r2SCAN run on NaGaNb(PO4)3 (space group R3c) finished: average volume per atom = 13 Å^3/atom